Calculated properties

Compound & Space group & Method & Result \\
\hline
Li3Ce2US6 & C2/m & r2SCAN meta-GGA & hole effective mass along the b axis 4.7 m0; hole effective mass along a 5.0 m0 \\
strontium tantalum oxynitride & Pmc21 & r2SCAN meta-GGA & K 161 GPa \\